{"formula": "W on Si's site near the interface of SiO2 on Si3N4", "case": "1.2 Å into the amorphous SiO2 from interface 2, at a site bonded to 1 N + 3 O", "xc": "DFT-HSE06", "remark": "one site in one model; a metastable level; includes a wider rearrangement of the stack; not converged with the cell's size; this method missed its lab check; includes rebonding", "E − EV of amorphous Si3N4 for the vertical -2 → -1 transition [eV]": 0.44, "lattice relaxation energy following the vertical -2 → -1 transition [eV]": 3.00, "mass-weighted displacement ΔQ between charge states -1 and -2 [amu^½ Å]": 11.9}